Simulation summary

We ran PBEsol on the Ta-W-Mo compound Ta$_{5}$W$_{4}$Mo (P4/mmm, No. 123) and found that its elastic constant C33 is 389.0 GPa, its elastic constant C44 is 74.58 GPa, its Poisson's ratio (Hill average) is 0.358, its longitudinal speed of sound in a polycrystal is 4.595 km/s, its transverse speed of sound in a polycrystal is 2.160 km/s and its elastic Debye temperature is 284.6 K. We ran PBEsol on the Ti-Ni compound TiNi$_{4}$ (I4/m, No. 87) and found that its elastic constant C33 is 273.9 GPa, its elastic constant C44 is 114.0 GPa, its Poisson's ratio (Hill average) is 0.340, its longitudinal speed of sound in a polycrystal is 6.133 km/s, its transverse speed of sound in a polycrystal is 3.020 km/s and its elastic Debye temperature is 451.5 K. We ran PBEsol on Zr5TaZn4 (P4/mmm) and found that its elastic constant C33 is 139.5 GPa, its elastic constant C44 is 68.90 GPa and its Poisson's ratio (Hill average) is 0.362. When BaNiAuP (barium nickel gold phosphide) (P4/nmm, No. 129) is calculated with PBEsol, the elastic constant C33 is 110.8 GPa, the elastic constant C44 is 18.96 GPa, the Poisson's ratio (Hill average) is 0.321, the longitudinal speed of sound in a polycrystal is 3.684 km/s, the transverse speed of sound in a polycrystal is 1.893 km/s and the elastic Debye temperature is 229.2 K. We ran PBEsol on the Ti-Ru-Rh compound Ti$_{5}$Ru$_{4}$Rh (P4/mmm, No. 123) and found that its elastic constant C33 is 413.3 GPa, its elastic constant C44 is 89.05 GPa, its Poisson's ratio (Hill average) is 0.303, its longitudinal speed of sound in a polycrystal is 6.500 km/s, its transverse speed of sound in a polycrystal is 3.455 km/s and its elastic Debye temperature is 475.0 K. When the V-Mo-Fe compound V$_{5}$MoFe$_{2}$ (I4/mmm, No. 139) is calculated with HSE06, the elastic constant C33 is 480.1 GPa, the elastic constant C44 is 86.00 GPa and the Poisson's ratio (Hill average) is 0.293. When the Ti-Pd-In compound TiPdIn (P-62m, No. 189) is calculated with PBEsol, the elastic constant C33 is 148.9 GPa, the elastic constant C44 is 58.66 GPa, the Poisson's ratio (Hill average) is 0.332, the longitudinal speed of sound in a polycrystal is 4.840 km/s, the transverse speed of sound in a polycrystal is 2.427 km/s and the elastic Debye temperature is 315.7 K. When Zr$_{4}$GeSi (P4/mcc, No. 124) is calculated with PBEsol, the elastic constant C33 is 243.9 GPa, the elastic constant C44 is 112.4 GPa, the Poisson's ratio (Hill average) is 0.222, the longitudinal speed of sound in a polycrystal is 6.112 km/s, the transverse speed of sound in a polycrystal is 3.653 km/s and the elastic Debye temperature is 449.9 K. We ran LDA on SiBiTe$_{3}$ (P-31m, No. 162) and found that its elastic constant C33 is 30.07 GPa, its elastic constant C44 is 13.54 GPa and its Poisson's ratio (Hill average) is 0.272. We ran r2SCAN on Cr2WMoN4 (P-6m2) and found that its elastic constant C33 is 779.0 GPa, its elastic constant C44 is 235.6 GPa, its Poisson's ratio (Hill average) is 0.236, its longitudinal speed of sound in a polycrystal is 8.224 km/s, its transverse speed of sound in a polycrystal is 4.833 km/s and its elastic Debye temperature is 762.3 K. We ran r2SCAN on BeCd$_{4}$Se$_{4}$S (I-4, No. 82) and found that its elastic constant C33 is 77.00 GPa, its elastic constant C44 is 28.72 GPa, its energy of mixing from BeCd4Se5 and BeCd4S5 in the I-4 structure is 4.493 meV/atom, its Poisson's ratio (Hill average) is 0.343, its longitudinal speed of sound in a polycrystal is 4.032 km/s and its transverse speed of sound in a polycrystal is 1.974 km/s. When Ca2Mg3Ir (P63/mmc) is calculated with PBEsol, the elastic constant C33 is 101.5 GPa, the elastic constant C44 is 28.65 GPa, the Poisson's ratio (Hill average) is 0.300, the longitudinal speed of sound in a polycrystal is 4.416 km/s, the transverse speed of sound in a polycrystal is 2.361 km/s and the elastic Debye temperature is 277.2 K. We ran HSE06 on the Mn-Fe compound MnFe$_{5}$ (P6/mmm, No. 191) and found that its elastic constant C33 is 600.3 GPa, its elastic constant C44 is 138.6 GPa, its highest zone-centre vibration of the computed cell is 354.5 cm⁻¹, its Poisson's ratio (Hill average) is 0.274, its longitudinal speed of sound in a polycrystal is 7.772 km/s and its transverse speed of sound in a polycrystal is 4.334 km/s. When Li$_{2}$TlCl$_{3}$ (lithium thallium chloride) (P-4m2, No. 115) is calculated with HISS, the elastic constant C33 is 38.44 GPa, the elastic constant C44 is 11.75 GPa, the Poisson's ratio (Hill average) is 0.331, the longitudinal speed of sound in a polycrystal is 3.206 km/s, the transverse speed of sound in a polycrystal is 1.610 km/s and the elastic Debye temperature is 188.8 K. When Ti4VGe3 (I4/mcm) is calculated with PBEsol, the elastic constant C33 is 277.9 GPa, the elastic constant C44 is 57.25 GPa, the Poisson's ratio (Hill average) is 0.270, the longitudinal speed of sound in a polycrystal is 6.471 km/s, the transverse speed of sound in a polycrystal is 3.631 km/s and the elastic Debye temperature is 487.6 K. When CaLa$_{2}$As$_{2}$ (calcium lanthanum arsenide) (P4/mbm, No. 127) is calculated with PBEsol, the elastic constant C33 is 122.4 GPa, the elastic constant C44 is 41.09 GPa, the Poisson's ratio (Hill average) is 0.240, the longitudinal speed of sound in a polycrystal is 4.453 km/s, the transverse speed of sound in a polycrystal is 2.605 km/s and the elastic Debye temperature is 287.7 K. We ran PBEsol on Pd4Au3Sn (I4/mmm) and found that its elastic constant C33 is 204.0 GPa, its elastic constant C44 is 79.01 GPa, its Poisson's ratio (Hill average) is 0.387, its longitudinal speed of sound in a polycrystal is 4.024 km/s, its transverse speed of sound in a polycrystal is 1.728 km/s and its elastic Debye temperature is 230.5 K. When V$_{3}$W$_{3}$N$_{4}$ (vanadium tungsten nitride) (P4mm, No. 99) is calculated with PBEsol, the elastic constant C33 is 607.0 GPa, the elastic constant C44 is 163.2 GPa, the Poisson's ratio (Hill average) is 0.266, the longitudinal speed of sound in a polycrystal is 6.956 km/s, the transverse speed of sound in a polycrystal is 3.930 km/s and the elastic Debye temperature is 599.3 K. We ran PBEsol on Sr2Pt4Zn3Al (P-4m2) and found that its elastic constant C33 is 154.5 GPa, its elastic constant C44 is 32.85 GPa and its Poisson's ratio (Hill average) is 0.368. When the Ru-Pt-Ni-Al compound Ru$_{2}$PtNiAl$_{4}$ (R-3m, No. 166) is calculated with PBEsol, the elastic constant C33 is 371.0 GPa, the elastic constant C44 is 82.52 GPa, the Poisson's ratio (Hill average) is 0.301, the longitudinal speed of sound in a polycrystal is 6.090 km/s, the transverse speed of sound in a polycrystal is 3.250 km/s and the elastic Debye temperature is 459.9 K. We ran PBEsol on Pb$_{4}$Cd$_{2}$Se$_{5}$Te (P-3m1, No. 164) and found that its elastic constant C33 is 82.20 GPa, its elastic constant C44 is 34.82 GPa, its Poisson's ratio (Hill average) is 0.300, its longitudinal speed of sound in a polycrystal is 3.375 km/s, its transverse speed of sound in a polycrystal is 1.803 km/s and its elastic Debye temperature is 199.8 K. We ran PBEsol on Hf$_{6}$AlAs$_{2}$ (hafnium aluminum arsenide) (P-62m, No. 189) and found that its elastic constant C33 is 190.6 GPa, its elastic constant C44 is 85.39 GPa, its Poisson's ratio (Hill average) is 0.274, its longitudinal speed of sound in a polycrystal is 4.409 km/s, its transverse speed of sound in a polycrystal is 2.462 km/s and its elastic Debye temperature is 305.6 K. When La3PdGa3Ge2 (P-62m) is calculated with HSE06, the elastic constant C33 is 150.3 GPa, the elastic constant C44 is 67.06 GPa and the Poisson's ratio (Hill average) is 0.288. We ran PBEsol on AuCuGa$_{2}$O$_{4}$ (gold copper gallium oxide) (P-6m2, No. 187) and found that its elastic constant C33 is 476.0 GPa, its elastic constant C44 is 29.75 GPa, its Poisson's ratio (Hill average) is 0.343, its longitudinal speed of sound in a polycrystal is 5.473 km/s, its transverse speed of sound in a polycrystal is 2.679 km/s and its elastic Debye temperature is 397.6 K. When La$_{2}$CoAuC (lanthanum cobalt gold carbide) (P4/mmm, No. 123) is calculated with HSE06, the elastic constant C33 is 286.7 GPa, the elastic constant C44 is 22.24 GPa, the Poisson's ratio (Hill average) is 0.320, the longitudinal speed of sound in a polycrystal is 4.231 km/s, the transverse speed of sound in a polycrystal is 2.179 km/s and the elastic Debye temperature is 264.0 K. We ran PBEsol on ZrNiCuSi$_{2}$ (zirconium nickel copper silicide) (I-4m2, No. 119) and found that its elastic constant C33 is 291.0 GPa, its elastic constant C44 is 105.3 GPa, its Poisson's ratio (Hill average) is 0.276, its longitudinal speed of sound in a polycrystal is 6.737 km/s, its transverse speed of sound in a polycrystal is 3.750 km/s and its elastic Debye temperature is 519.8 K. When Ag$_{2}$PbMnCl$_{6}$ (silver lead manganese chloride) (R-3, No. 148) is calculated with PBEsol, the elastic constant C33 is 37.03 GPa, the elastic constant C44 is 9.10 GPa, the largest spin moment on one atom is 4.417 μB, the Poisson's ratio (Hill average) is 0.381, the longitudinal speed of sound in a polycrystal is 3.097 km/s and the transverse speed of sound in a polycrystal is 1.360 km/s. When Sc$_{4}$CSe$_{3}$ (I4/mmm, No. 139) is calculated with r2SCAN, the elastic constant C33 is 158.9 GPa, the elastic constant C44 is 49.04 GPa, the Poisson's ratio (Hill average) is 0.227, the longitudinal speed of sound in a polycrystal is 6.041 km/s, the transverse speed of sound in a polycrystal is 3.592 km/s and the elastic Debye temperature is 445.5 K. We ran PBEsol on the Mo-Cr compound Mo$_{6}$Cr$_{7}$ (R-3m, No. 166) and found that its elastic constant C33 is 432.8 GPa, its elastic constant C44 is 73.39 GPa, its Poisson's ratio (Hill average) is 0.362, its longitudinal speed of sound in a polycrystal is 6.548 km/s, its transverse speed of sound in a polycrystal is 3.046 km/s and its elastic Debye temperature is 431.7 K. We ran PBEsol on the Ni-Au-In compound Ni$_{2}$AuIn (P6mm, No. 183) and found that its elastic constant C33 is 244.1 GPa, its elastic constant C44 is 39.98 GPa, its Poisson's ratio (Hill average) is 0.358, its longitudinal speed of sound in a polycrystal is 4.029 km/s, its transverse speed of sound in a polycrystal is 1.895 km/s and its elastic Debye temperature is 252.8 K. We ran HSE06 on Sc$_{6}$CuTe$_{2}$ (scandium copper telluride) (P-62m, No. 189) and found that its elastic constant C33 is 120.2 GPa, its elastic constant C44 is 61.22 GPa, its Poisson's ratio (Hill average) is 0.231, its longitudinal speed of sound in a polycrystal is 5.363 km/s, its transverse speed of sound in a polycrystal is 3.172 km/s and its elastic Debye temperature is 373.6 K. When SrScPt2Ga2 (P-3m1) is calculated with PBEsol, the elastic constant C33 is 100.1 GPa, the elastic constant C44 is 21.14 GPa, the Poisson's ratio (Hill average) is 0.340, the longitudinal speed of sound in a polycrystal is 3.752 km/s, the transverse speed of sound in a polycrystal is 1.846 km/s and the elastic Debye temperature is 226.8 K.